With SOGGA, we obtain for intermetallic Co8Ni2Pt [C2/m] (remark: doubtful: it includes the strain energy of another functional's geometry) an enthalpy of mixing ΔH_mix from the C2/m end members Co8Ni3 and Co8Pt3 of 7.561 meV per atom.